Calculated properties

We ran r²SCAN on CuPd<sub>4</sub>In (Cmmm) and found that its θ<sub>D</sub>^el is 283.9 K.

We ran PBEsol on SrAuO<sub>2</sub> (Cmmm) and found that its θ<sub>D</sub>^el is 281.5 K.

We ran PBEsol on NiTi<sub>2</sub>Te<sub>4</sub> (C2/m) and found that its θ<sub>D</sub>^el is 284.6 K.

We ran PET-OMat-S (machine-learned potential) on Mn<sub>5</sub>Ga<sub>2</sub>Ge (I-4m2) (remark: not the ground state) and found that its θ<sub>D</sub>^el is 452.5 K.

When Cd<sub>2</sub>MgS<sub>3</sub> (Cc) is calculated with r²SCAN, the θ<sub>D</sub>^el is 250.3 K.

We ran MEAM (force field) on FeCo<sub>7</sub> (Pmmm) and found that its θ<sub>D</sub>^el is 459.1 K.

When Ga<sub>2</sub>In<sub>4</sub>AsSb<sub>5</sub> (Pmm2) is calculated with MACE-MPA-0 (machine-learned potential), the θ<sub>D</sub>^el is 199.9 K.

When In<sub>7</sub>P<sub>2</sub>As<sub>3</sub>Sb<sub>2</sub> (Cm) is calculated with PET-OMat-S (machine-learned potential), the θ<sub>D</sub>^el is 229.7 K.

We ran r²SCAN on B2 FeRh and found that its θ<sub>D</sub>^el is 416.6 K.

When Lu2Si2S7 (C2/m) is calculated with PBEsol, the θ<sub>D</sub>^el is 292.3 K.

We ran PET-OMat-S (machine-learned potential) on Pd<sub>5</sub>Al<sub>3</sub> (Cmmm) and found that its θ<sub>D</sub>^el is 367.1 K.

We ran HSE06 on WCo2Zn (P4/mmm) and found that its θ<sub>D</sub>^el is 454.1 K.